{"formula": "PtLi2Si", "sg": "P63/mmc", "xc": "DFT-r2SCAN", "photon-energy span of the hyperbolic band [eV]": 0.99, "metric chroma (C*)": 6, "CIELAB lightness": 80, "colour coordinate a*": -5, "b* component in CIE L*a*b* color space": 4, "lowest plasma energy ħω_p over all polarisations [eV]": 4.11}
{"formula": "ordered Sr0.5Ca0.5PtP", "sg": "P-3m1", "xc": "r2SCAN+rVV10", "photon-energy span of the hyperbolic band [eV]": 0.98, "metric chroma (C*)": 14, "CIELAB lightness": 81, "colour coordinate a*": -2, "b* component in CIE L*a*b* color space": 14, "lowest plasma energy ħω_p over all polarisations [eV]": 1.11}
{"formula": "SnIn2Ca", "sg": "P4/mmm", "xc": "DFT-r2SCAN", "photon-energy span of the hyperbolic band [eV]": 0.00, "metric chroma (C*)": 1, "CIELAB lightness": 91, "colour coordinate a*": 1, "b* component in CIE L*a*b* color space": 1, "lowest plasma energy ħω_p over all polarisations [eV]": 7.60}
{"formula": "ThCr2Si2-type Ir2YSi2", "xc": "r2SCAN+rVV10", "photon-energy span of the hyperbolic band [eV]": 0.00, "metric chroma (C*)": 6, "CIELAB lightness": 74, "colour coordinate a*": 4, "b* component in CIE L*a*b* color space": 4, "lowest plasma energy ħω_p over all polarisations [eV]": 3.88}
{"formula": "Ag2Sb4Te3", "sg": "P-3m1", "xc": "DFT-r2SCAN", "photon-energy span of the hyperbolic band [eV]": 0.00, "metric chroma (C*)": 4, "CIELAB lightness": 86, "colour coordinate a*": 3, "b* component in CIE L*a*b* color space": -3, "lowest plasma energy ħω_p over all polarisations [eV]": 5.15}
{"formula": "ordered Cs0.5Rb0.5Sn2", "sg": "F-43m", "xc": "DFT-r2SCAN", "photon-energy span of the hyperbolic band [eV]": 0.00, "metric chroma (C*)": 8, "CIELAB lightness": 91, "colour coordinate a*": 2, "b* component in CIE L*a*b* color space": 8, "lowest plasma energy ħω_p over all polarisations [eV]": 6.23}
{"formula": "PtSbS", "sg": "P213", "xc": "DFT-r2SCAN", "photon-energy span of the hyperbolic band [eV]": 0.00, "metric chroma (C*)": 5, "CIELAB lightness": 69, "colour coordinate a*": -5, "b* component in CIE L*a*b* color space": -2, "lowest plasma energy ħω_p over all polarisations [eV]": 2.64}
{"formula": "SrMgIn", "sg": "Pnma", "xc": "DFT-r2SCAN", "photon-energy span of the hyperbolic band [eV]": 0.00, "metric chroma (C*)": 5, "CIELAB lightness": 81, "colour coordinate a*": 3, "b* component in CIE L*a*b* color space": 4, "lowest plasma energy ħω_p over all polarisations [eV]": 2.43}